[PBEsol (partly with r2SCAN force constants) + T-matrix and Boltzmann transport] IGZO (ZnInGaO4) (space group R3m, #160), Pb(Ga) defect, ordered model, charge +1, no free-carrier scattering, averaged over directions (remark: the same calculation in r2SCAN missed its lab check on dopants that give free carriers; the defect's scattering is probably a little low; the real, disordered material conducts heat much less well): lattice thermal conductivity at 300 K (1e17 defects/cm³) = 22.7 W/(m K), lattice thermal conductivity at 300 K (1e18 defects/cm³) = 22.6 W/(m K), lattice thermal conductivity at 300 K (1e19 defects/cm³) = 21.7 W/(m K), lattice thermal conductivity at 300 K (1e20 defects/cm³) = 17.3 W/(m K), lattice thermal conductivity at 300 K (1e21 defects/cm³) = 9.49 W/(m K)
[PBEsol (partly with r2SCAN force constants) + T-matrix and Boltzmann transport] 4H-carborundum, Pt(i) defect, 4H polytype, neutral, averaged over directions (remark: the same calculation in r2SCAN missed its lab check; from a small supercell, whose images affect the defect strongly): lattice thermal conductivity at 300 K (1e17 defects/cm³) = 419 W/(m K), lattice thermal conductivity at 300 K (1e18 defects/cm³) = 377 W/(m K), lattice thermal conductivity at 300 K (1e19 defects/cm³) = 245 W/(m K), lattice thermal conductivity at 300 K (1e20 defects/cm³) = 91.4 W/(m K)
[r2SCAN + T-matrix and Boltzmann transport] aluminium nitride (AlN), Co(i) defect, charge -1, no free-carrier scattering, averaged over directions (remark: this method missed its lab check on dopants that give free carriers; the defect's scattering is probably a little low): lattice thermal conductivity at 300 K (1e17 defects/cm³) = 343 W/(m K), lattice thermal conductivity at 300 K (1e18 defects/cm³) = 333 W/(m K), lattice thermal conductivity at 300 K (1e19 defects/cm³) = 273 W/(m K), lattice thermal conductivity at 300 K (1e20 defects/cm³) = 136 W/(m K), lattice thermal conductivity at 300 K (1e21 defects/cm³) = 45.6 W/(m K)
[PBEsol (partly with r2SCAN force constants) + T-matrix and Boltzmann transport] zinc-blende boron nitride, Fe(i) defect, charge -1, 1 unpaired electron, no free-carrier scattering, 1e20 defects/cm³ (remark: the same calculation in r2SCAN missed its lab check on dopants that give free carriers; the defect's scattering is probably a little low; leaves out scattering by the defect's spin or reorientation; may not be converged in the phonon mesh; from a small supercell, whose images affect the defect strongly; sensitive to a small gap between the defect's levels): lattice thermal conductivity at 300 K (with only the defect's force-constant change, as if it had no mass) = 255 W/(m K)
[r2SCAN + T-matrix and Boltzmann transport] zinc-blende Ge0.5Si0.5 (space group F-43m, #216), Au(Si) defect, ordered model, charge +1, no free-carrier scattering (remark: this method missed its lab check on dopants that give free carriers; rough, as it's largely extrapolated to long waves; rough, as its electronic state depends on the k-points; the real, disordered material conducts heat much less well; sensitive to a small gap between the defect's levels): lattice thermal conductivity at 300 K (1e21 defects/cm³) = 4.12 W/(m K)
[HSE06 (partly with r2SCAN force constants) + T-matrix and Boltzmann transport] corundum-type gallium sesquioxide, Mg(Ga) defect, charge +1, no free-carrier scattering, averaged over directions (remark: the same calculation in r2SCAN missed its lab check on dopants that give free carriers; the defect's scattering is probably a little low): lattice thermal conductivity at 300 K (1e17 defects/cm³) = 14.7 W/(m K), lattice thermal conductivity at 300 K (1e18 defects/cm³) = 14.7 W/(m K), lattice thermal conductivity at 300 K (1e19 defects/cm³) = 14.4 W/(m K), lattice thermal conductivity at 300 K (1e20 defects/cm³) = 12.6 W/(m K), lattice thermal conductivity at 300 K (1e21 defects/cm³) = 7.31 W/(m K)
[r2SCAN + T-matrix and Boltzmann transport] monoclinic HfO2 (space group P21/c), interstitial C, neutral, 1e20 defects/cm³, averaged over directions (remark: this method missed its lab check; the host's anharmonic force constants fit less well than usual; its structure depends on the supercell's size): lattice thermal conductivity at 300 K (with only the defect's force-constant change, as if it had no mass) = 11.4 W/(m K)
[HSE06 (partly with r2SCAN force constants) + T-matrix and Boltzmann transport] wurtzite GaN (space group P63mc), Bi on Ga's site, charge +2, no free-carrier scattering, 1e20 defects/cm³ (remark: the same calculation in r2SCAN missed its lab check on dopants that give free carriers; the defect's scattering is probably a little low; from a small supercell, whose images affect the defect strongly): lattice thermal conductivity at 300 K (perpendicular to c) = 94.2 W/(m K), lattice thermal conductivity at 300 K (along c) = 89.6 W/(m K)
[HSE06 (partly with r2SCAN force constants) + T-matrix and Boltzmann transport] α-aluminum(III) oxide (space group R-3c, #167), N(i) defect, charge +3, no free-carrier scattering, 1e20 defects/cm³, averaged over directions (remark: the same calculation in r2SCAN missed its lab check on dopants that give free carriers; the defect's scattering is probably a little low): lattice thermal conductivity at 300 K (with only the defect's force-constant change, as if it had no mass) = 27.0 W/(m K)